Calculated properties

DFT (PBEsol) run on Pa3Sb4 (protactinium antimonide) [I-43d, #220] finished: net moment = 0.0 μB per atom
r2SCAN+D4 run on α-BiBr [C2/m, #12] finished: net moment = 0.0 μB per atom
DFT (PBEsol) run on LaCuS2 [P3m1] finished: net moment = 0.0 μB per atom
DFT (r2SCAN) run on GeNiS [P213, #198] finished: net moment = 0.0 μB per atom
DFT (r2SCAN) run on Zr5Ir3N (zirconium iridium nitride) [P4/mmm, #123] finished: net moment = 0.0 μB per atom
DFT (r2SCAN) run on Sr4LaRh6P6 (strontium lanthanum rhodium phosphide) [Im-3m, #229] finished: net moment = 0.0 μB per atom
r2SCAN+rVV10 run on Cl6CsP [R-3, #148] finished: net moment = 0.0 μB per atom
DFT (r2SCAN) run on ZrRuSn [P-62m] finished: net moment = 0.0 μB per atom
DFT (r2SCAN) run on KHg2ScTe4 (potassium mercury scandium telluride) [C2/m, #12] finished: net moment = 0.0 μB per atom
DFT (r2SCAN) run on H2Pt4Si [P4/mmm, #123] finished: net moment = 0.0 μB per atom
HSE06+D3 run on I4KSb [C2/m, #12] finished: net moment = 0.0 μB per atom
r2SCAN+rVV10 run on Cs6Sb2Se7 [R3, #146] finished: net moment = 0.0 μB per atom
DFT (r2SCAN) run on Zr3B4 (zirconium boride) [Immm, #71] (remark: the magnetic order is undecided) finished: net moment = 0.0 μB per atom
r2SCAN+rVV10 run on Ba2ZrTiO6 (barium zirconium titanium oxide) [Fm-3m, #225] finished: net moment = 0.0 μB per atom
DFT (r2SCAN) run on BaCu2SnSe4 (barium copper tin selenide) [I222, #23] finished: net moment = 0.0 μB per atom
r2SCAN+D4 run on BrCuGeSe2 [P21/m, #11] finished: net moment = 0.0 μB per atom
DFT (r2SCAN) run on Ba-In-Sn compound BaInSn2 [P4/mmm, #123] finished: net moment = 0.0 μB per atom
r2SCAN+D4 run on Br3Li6N [Fm-3m, #225] finished: net moment = 0.0 μB per atom
DFT (r2SCAN) run on Ti-Nb-Tc compound Ti4NbTc [C2/m, #12] (remark: the magnetic order is undecided) finished: net moment = 0.1 μB per atom
DFT (r2SCAN) run on YC2 (yttrium carbide) [Pa-3, #205] finished: net moment = 0.0 μB per atom
r2SCAN+rVV10 run on Cs-Au compound CsAu4 [P63/mmc, #194] finished: net moment = 0.0 μB per atom
hybrid DFT (HSE06) run on double perovskite MgO6Pb2Te [R-3, #148] finished: net moment = 0.0 μB per atom
DFT (r2SCAN) run on anatase HfO2 finished: net moment = 0.0 μB per atom
hybrid DFT (HSE06) run on Hg2O8Te2W [P-1, #2] finished: net moment = 0.0 μB per atom